Task: estimate the r2SCAN+rVV10 result for Al2 Mg1 Se4 in Pnma, no. 62.
Answer: theoretical density 4.19 g/cm³, energy above the lowest-energy combination of other phases -16 meV/atom and E_coh per atom 4.02 eV per atom

Q: What does r2SCAN+U give for FeO (iron monoxide) in P4₂/mmc, no. 131?
A: The theoretical density is 4.85 g/cm³ and the energy above the lowest-energy combination of other phases is 78 meV/atom.
Measurements on FeO (wüstite, NaCl type, Fm-3m) find a density of 5.7 g/cm³ (iron-deficient Fe1-xO).

Q: What does DFT-r2SCAN give for B4 Ga9 in C2/m, no. 12 (spin-unpolarized)?
A: The theoretical density is 5.28 g/cm³, the E_coh per atom is 3.78 eV per atom and the density of states at the Fermi level is 0.181 per eV per atom.

Q: What does DFT-r2SCAN give for Bi1 Ga1 O3 in P4mm, no. 99?
A: The theoretical density is 8.46 g/cm³, the energy above the lowest-energy combination of other phases is 35 meV/atom and the E_coh per atom is 4.40 eV per atom.

Q: What does DFT-r2SCAN give for La1 Ni5 O20 Sr9 in Imm2, no. 44?
A: The theoretical density is 5.76 g/cm³, the energy above the lowest-energy combination of other phases is 29 meV/atom, the E_coh per atom is 5.16 eV per atom and the density of states at the Fermi level is 0.28 per eV per atom.

Q: What does r2SCAN+rVV10 give for Mg3 N5 P1 Si1 in P2₁2₁2₁, no. 19?
A: The theoretical density is 3.12 g/cm³, the energy above the lowest-energy combination of other phases is 22 meV/atom and the E_coh per atom is 5.03 eV per atom.

Task: estimate the DFT-r2SCAN result for LaPO₄ (lanthanum(III) phosphate) in P2₁3, no. 198.
Answer: theoretical density 4.76 g/cm³ and E_coh per atom 6.33 eV per atom
Measurements on LaPO4 (monazite, P21/c) find a density of 5.08 g/cm³ (calculated from cell).

Q: What does r2SCAN+rVV10 give for Bi1 O6 Y3 in Pca2₁, no. 29?
A: The theoretical density is 6.18 g/cm³, the energy above the lowest-energy combination of other phases is 42 meV/atom and the E_coh per atom is 6.51 eV per atom.

Task: estimate the DFT-r2SCAN result for Ba2 Hf1 O5 Ra1 in P4mm, no. 99.
Answer: theoretical density 7.65 g/cm³ and E_coh per atom 6.11 eV per atom

Task: estimate the DFT-r2SCAN result for double perovskite NaLa₂RuO₆.
Answer: theoretical density 6.20 g/cm³, energy above the lowest-energy combination of other phases -39 meV/atom and E_coh per atom 5.87 eV per atom

Q: What does DFT-r2SCAN give for Ge3N4 in I-43d?
A: The theoretical density is 5.77 g/cm³, the energy above the lowest-energy combination of other phases is 58 meV/atom and the E_coh per atom is 4.50 eV per atom.
Measurements on Ge3N4 (phase not stated) find a density of 5.25 g/cm³ (300 K).

Task: estimate the r2SCAN+rVV10 result for As1 Ba1 N1 Sn2 in Pna2₁, no. 33.
Answer: theoretical density 5.63 g/cm³, energy above the lowest-energy combination of other phases 48 meV/atom and E_coh per atom 3.93 eV per atom